Calculated properties

SiOCH, modeled as methylated amorphous SiO2 with 2.8 Si-CH3 and 1.4 OH per nm², pivalic acid adsorbed, 1.45 nm² of surface per supercell
functional: optB88-vdW//r2SCAN+rVV10
remark: not checked against measurements; one patch of a glass that a learned potential made; the slab may have a lower form
molecular ΔE_ads (negative for binding): -1.05 eV